Computed values

MACE-MPA-0 (machine-learned potential) predicts that TaNi2Si2 (I4/mmm) (remark: without LO-TO splitting) has a highest Γ-point phonon frequency of 532 cm-1. PBEsol predicts that Pt$_{2}$AuMg$_{3}$ (P4/mmm) (at 3 GPa) (remark: without LO-TO splitting) has a highest Γ-point phonon frequency of 330 cm-1.